Computed values

- Mn<sub>2</sub>VS<sub>4</sub> (space group C2/m), (001) facet, film 10.4 angstroms in thickness: HSE (remark: doubtful: it includes the strain energy of another functional's geometry) surface energy 1.0 J/m²
- ScPd<sub>7</sub>Ga<sub>2</sub> (space group I4/mmm), (100) facet, film 6.0 angstroms in thickness: PET-OMAD-S (machine-learned potential) surface energy 1.6 J/m²
- MnCuGa (space group P-6m2), (11-20) surface, 4.1 Å film: PET-OMat-S (machine-learned potential) surface energy 1.3 J/m²
- Y3Cu4Si2 (space group C2/m), (001) surface, 7.7 Å film: MS1 (remark: doubtful: it includes the strain energy of another functional's geometry) surface energy 1.2 J/m²
- AgZn<sub>2</sub>AlSe<sub>4</sub> (space group I-42m), (100) facet, film 5.8 angstroms in thickness: HSE surface energy 0.6 J/m²
- ordered Cd<sub>0.8</sub>Zn<sub>0.2</sub>S<sub>0.2</sub>Te<sub>0.8</sub> (space group R3m), (11-20) facet, film 6.6 angstroms in thickness: GGA-PBEsol surface energy 0.3 J/m²
- W<sub>6</sub>Mo (space group I4/mmm), (100) facet, film 6.3 angstroms in thickness: GGA-PBEsol surface energy 4.2 J/m²
- TaNb<sub>2</sub>CrN<sub>2</sub> (space group P4/nmm), (100) facet, film 6.1 angstroms in thickness: r²SCAN surface energy 3.0 J/m²
- MgYAuAg (space group F-43m), (110) surface, 7.3 Å film: HSE12+SOC (remark: doubtful: it includes the strain energy of another functional's geometry) surface energy 1.0 J/m²
- NbVC (space group Pnma), (100) facet, film 15.7 angstroms in thickness: GGA-PBEsol surface energy 3.4 J/m²
- Sr2FeMoO6 (space group I4/m), (100) surface, 8.3 Å film: r²SCAN (remark: doubtful) surface energy 1.2 J/m²
- ScInS<sub>2</sub> (space group P6<sub>3</sub>/mmc), (11-20) facet, film 5.5 angstroms in thickness: HSE surface energy 0.6 J/m²
- ZrTaIr<sub>2</sub> (space group P4/mmm), (110) facet, film 4.2 angstroms in thickness: r²SCAN surface energy 2.2 J/m²
- Ta<sub>4</sub>Pt<sub>5</sub>Zn (space group P4/mmm), (101) facet, film 8.3 angstroms in thickness: r²SCAN surface energy 2.6 J/m²
- CoAuSn4 (space group P4/mmm), (101) surface, 7.4 Å film: r²SCAN+rVV10 surface energy 0.7 J/m²
- La2BiTe (space group I41/amd), (101) surface, 11.6 Å film: optPBE-vdW surface energy 0.8 J/m²
- Ti<sub>3</sub>VO<sub>8</sub> (space group Immm), (010) facet, film 9.7 angstroms in thickness: rMS-RPBEl (remark: doubtful: it includes the strain energy of another functional's geometry) surface energy 0.6 J/m²
- SrAl<sub>2</sub>Te<sub>4</sub> (space group P4/nbm), (101) facet, film 7.7 angstroms in thickness: LDA (remark: doubtful: it includes the strain energy of another functional's geometry) surface energy 0.6 J/m²
- K<sub>2</sub>PtH<sub>4</sub> (space group P4<sub>2</sub>/mnm), (100) facet, film 11.1 angstroms in thickness: MS2 (remark: doubtful: it includes the strain energy of another functional's geometry) surface energy 0.2 J/m²
- Hf2VN3 (space group P-3m1), (10-10) surface, 5.4 Å film: HSE12+SOC (remark: doubtful: it includes the strain energy of another functional's geometry) surface energy 2.2 J/m²
- ordered Mg<sub>0.5</sub>Cd<sub>0.25</sub>Hg<sub>0.25</sub>Te (space group P3m1), (11-20) facet, film 6.9 angstroms in thickness: HISS (remark: doubtful: it includes the strain energy of another functional's geometry) surface energy 0.3 J/m²
- tin ditelluride (space group P-3m1), (0001) facet, film 5.7 angstroms in thickness: GGA-PBEsol surface energy 0.2 J/m²
- HfZrCuSi<sub>4</sub> (space group Cmcm), (001) facet, film 5.5 angstroms in thickness: HISS (remark: doubtful: it includes the strain energy of another functional's geometry) surface energy 2.1 J/m²
- Ta2W2Mo (space group R-3m), (10-11) surface, 11.3 Å film: HSE (remark: doubtful: it includes the strain energy of another functional's geometry) surface energy 3.8 J/m²